{"formula": "Rb2NaMoF6", "sg": "Fm-3m", "xc": "DFT-PBEsol", "heat of formation [eV atom⁻¹]": -2.6}
{"formula": "PbInHfF7", "sg": "Cm", "xc": "DFT-HSE06", "heat of formation [eV atom⁻¹]": -3.0}
{"formula": "tetragonal Co₂EuSi₂", "sg": "I4/mmm, #139", "xc": "DFT-r2SCAN", "heat of formation [eV atom⁻¹]": -0.6}
{"formula": "cubic Os₂Hf", "sg": "Fd3̄m, #227", "xc": "DFT-PBE", "heat of formation [eV atom⁻¹]": -0.3}
{"formula": "monoclinic Mn₂ZnO₃", "sg": "Cc, #9", "xc": "DFT-r2SCAN", "heat of formation [eV atom⁻¹]": -1.8}
{"formula": "monoclinic CrInBr₃", "sg": "P2₁/c, #14", "xc": "r2SCAN+rVV10", "heat of formation [eV atom⁻¹]": -0.9}
{"formula": "trigonal potassium hexafluoroantimonate (KSbF₆)", "sg": "P312, #149", "xc": "DFT-HSE06", "heat of formation [eV atom⁻¹]": -2.7}
{"formula": "jadeite-type AlNaGe₂O₆", "sg": "C2/c, #15", "xc": "DFT-PBE", "heat of formation [eV atom⁻¹]": -2.0}
{"formula": "hexagonal CoMn₃LuB", "sg": "P6/mmm, #191", "xc": "DFT-r2SCAN", "heat of formation [eV atom⁻¹]": -0.2}
{"formula": "ZnHfN2", "sg": "P63mc", "xc": "DFT-r2SCAN", "heat of formation [eV atom⁻¹]": -1.2}
{"formula": "monoclinic ScBiK₂Te₄", "sg": "P2/c, #13", "xc": "DFT-HSE06", "heat of formation [eV atom⁻¹]": -1.1}
{"formula": "rhombohedral MgCuNaTe₂", "sg": "R3m, #160", "xc": "DFT-r2SCAN", "heat of formation [eV atom⁻¹]": -0.8}
{"formula": "orthorhombic Al₂MgKP₃", "sg": "Ama2, #40", "xc": "DFT-r2SCAN", "heat of formation [eV atom⁻¹]": -0.7}
{"formula": "orthorhombic LiSbS₂", "sg": "Pnma, #62", "xc": "DFT-PBE", "heat of formation [eV atom⁻¹]": -0.7}
{"formula": "tetragonal Ni₂SrF₆", "sg": "I4̄2m, #121", "xc": "r2SCAN+U", "heat of formation [eV atom⁻¹]": -2.9}
{"formula": "AgCdMo2F16", "sg": "P-1", "xc": "r2SCAN+U", "heat of formation [eV atom⁻¹]": -2.3}